Simulation summary

Compound; System; Method; Remark; Result
HfO₂/SiO₂/Si(001); "Si dangling bond (backed by two Si and one O) with P in place of the Si (charge 0; 0.4 Å into the Si from the Si/SiO2 interface at the channel's lower face; nearest its centre are P at 0.0 Å, O at 1.6 Å and Si at 2.3 Å) in a stack"; PBEsol on HSE06 geometries; "atoms' shifts narrowly missed their lab check; one small model of the interface"; "initial-state shift in the 2p binding energy of one silicon atom caused by the defect centered 4.0 Å away 0.05 eV; initial-state contribution to the defect-induced O 1s binding-energy shift ΔE_B of an individual atom 4.1 Å from the defect center (algebraically lower of 2 distinct shifts at that distance) -0.04 eV; initial-state contribution to the defect-induced O 1s binding-energy shift ΔE_B of an individual atom 4.1 Å from the defect center (algebraically higher of 2 distinct shifts at that distance) 0.03 eV; defect-induced ΔE_B(O 1s) (initial state, averaged over 2 atoms 4.2 Å from the defect center) -0.01 eV; initial-state shift in the 2p binding energy of one silicon atom caused by the defect centered 4.3 Å away 0.03 eV; initial-state shift in the 1s binding energy of one oxygen atom caused by the defect centered 4.3 Å away 0.01 eV"
SiO₂ on a 4H-SiC(11̄00) substrate; "interstitial C (charge +1; spin moment 1 μB; 0.9 Å into the 4H-SiC from the interface; nearest its centre are C at 0.0 Å, C at 1.5 Å and C at 1.5 Å) in a stack"; PBEsol on HSE06 geometries; "atoms' shifts narrowly missed their lab check; one small model of the interface; includes a wider rearrangement of the stack; atoms move off their sites"; "initial-state contribution to the defect-induced Si 2p binding-energy shift ΔE_B of an individual atom 3.1 Å from the defect center (algebraically higher of 2 distinct shifts at that distance) 0.84 eV; initial-state contribution to the defect-induced C 1s binding-energy shift ΔE_B of an individual atom 3.2 Å from the defect center (algebraically lower of 2 distinct shifts at that distance) 0.26 eV; initial-state contribution to the defect-induced C 1s binding-energy shift ΔE_B of an individual atom 3.2 Å from the defect center (algebraically higher of 2 distinct shifts at that distance) 0.53 eV"
Si(001)–SiO₂ interface; "P on Si's site with added H (charge +2; 2.7 Å into the Si from the interface; nearest its centre are H at 2.0 Å, P at 2.0 Å and Si at 2.0 Å) in a stack"; PBEsol on HSE06 geometries; "atoms' shifts narrowly missed their lab check; one small model of the interface"; "initial-state shift in the 2p binding energy of one silicon atom caused by the defect centered 2.0 Å away 1.49 eV; initial-state shift in the 2p binding energy of one silicon atom caused by the defect centered 2.2 Å away 1.51 eV; initial-state shift in the 2p binding energy of one silicon atom caused by the defect centered 2.6 Å away 1.20 eV; initial-state shift in the 2p binding energy of one silicon atom caused by the defect centered 2.8 Å away 0.77 eV; initial-state shift in the 2p binding energy of one silicon atom caused by the defect centered 2.9 Å away 1.48 eV; initial-state shift in the 1s binding energy of one oxygen atom caused by the defect centered 3.0 Å away 1.19 eV"
SiO₂ on the (001) surface of Si₀.₇₅Ge₀.₂₅ constrained in plane to the silicon lattice; "Ge vacancy (charge -1; spin moment 1 μB; 7.7 Å into the Si0.75Ge0.25 from the interface; nearest its centre are Si at 1.6 Å, Ge at 2.0 Å and Si at 2.0 Å) in a stack"; PBEsol on HSE06 geometries; "atoms' shifts narrowly missed their lab check; one small model of the interface; the alloy is an ordered stand-in"; initial-state shift in the 2p binding energy of one silicon atom caused by the defect centered 4.4 Å away -0.28 eV
bilayer of a-SiO₂ on top of a-InGaZnO₄; "O vacancy with added N (charge -1; at the interface; nearest its centre are N at 0.0 Å, Si at 1.7 Å and Ga at 1.9 Å) in a stack"; PBEsol on HSE06 geometries; "atoms' shifts narrowly missed their lab check; one small model of the interface; includes a wider rearrangement of the stack"; "initial-state shift in the 2p binding energy of one silicon atom caused by the defect centered 3.6 Å away -0.26 eV; initial-state contribution to the defect-induced O 1s binding-energy shift ΔE_B of an individual atom 3.6 Å from the defect center (algebraically lower of 2 distinct shifts at that distance) -0.45 eV; initial-state contribution to the defect-induced O 1s binding-energy shift ΔE_B of an individual atom 3.6 Å from the defect center (algebraically higher of 2 distinct shifts at that distance) 0.12 eV"
SiO₂/Si₃N₄; "interstitial Si (charge 0; 6.6 Å into the amorphous Si3N4 from the interface; nearest its centre are Si at 0.0 Å, N at 1.8 Å and N at 1.8 Å) in a stack"; PBEsol on HSE06 geometries; "atoms' shifts narrowly missed their lab check; one small model of the interface; includes a wider rearrangement of the stack; a bond of the stack has broken"; "initial-state contribution to the defect-induced Si 2p binding-energy shift ΔE_B of an individual atom 2.9 Å from the defect center (algebraically lower of 2 distinct shifts at that distance) -0.54 eV; initial-state contribution to the defect-induced Si 2p binding-energy shift ΔE_B of an individual atom 2.9 Å from the defect center (algebraically higher of 2 distinct shifts at that distance) -0.20 eV; initial-state contribution to the defect-induced N 1s binding-energy shift ΔE_B of an individual atom 2.9 Å from the defect center (algebraically lower of 2 distinct shifts at that distance) -0.74 eV; initial-state contribution to the defect-induced N 1s binding-energy shift ΔE_B of an individual atom 2.9 Å from the defect center (algebraically higher of 2 distinct shifts at that distance) 0.35 eV; initial-state shift in the 1s binding energy of one nitrogen atom caused by the defect centered 3.0 Å away -0.97 eV; initial-state shift in the 2p binding energy of one silicon atom caused by the defect centered 3.0 Å away -0.54 eV"